CrMnTl2Br6 (I4/m) / r2SCAN+U+rVV10 / effective mass of electrons: 2.80 m_e